crystal & method & remark & E$_a$ relative to separately adsorbed reactants [eV] \\
\hline
surface step Ru(CH$_3$)Cl(CO)$_3$* + H* → RuCl(CO)$_3$* + CH$_4$* on the (0001) face of ruthenium & rev-vdW-DF2 & this method missed its lab check; a much lower path may exist & 1.27 \\